First-principles data

At the r²SCAN level, EuAg2SnS4 (I222, No. 23) shows a VBM-referenced center of mass of the occupied Sn 5s partial DOS of -9.97 eV, a 5p orbital population per Sn atom (occupied states) of 2.0, a 3p orbital population per S atom (occupied states) of 4.8 and a VBM-referenced center of mass of the occupied S 3p partial DOS of -4.11 eV.

According to r²SCAN, BaY2GeN4 (Cmcm) has a Pugh's ratio B/G of 1.58, a longitudinal sound velocity vL of 6.45 km/s, a vt of 3.78 km/s, a mean acoustic wave velocity of 4.19 km/s, a θD of 501 K and a minimum lattice thermal conductivity of 1.3 W m-1 K-1.

According to r²SCAN, Ti2VCo3 (P4/mmm, No. 123) has a 3d orbital population per Ti atom (occupied states) of 3.0, an occupied Ti 3d band center relative to the Fermi level of -2.37 eV, a 3d orbital population per V atom (occupied states) of 4.0, an occupied V 3d band center relative to the Fermi level of -1.85 eV, a 3d orbital population per Co atom (occupied states) of 7.8 and an occupied Co 3d band center relative to the Fermi level of -2.57 eV.

According to r²SCAN, Y2Pd4ZnSn3 (P-4m2) has a principal EFG component Vzz at the Y site of 3.57 ×10²¹ V/m², an yttrium electric field gradient (EFG) asymmetry parameter of 0.32, a principal EFG component Vzz at the Zn site of -1.09 ×10²¹ V/m², a zinc electric field gradient (EFG) asymmetry parameter of 0.00, a magnitude of e²qQ/h at the Zn site of 3.21 MHz and a frequency of the uppermost Zn NQR line of 0.963 MHz.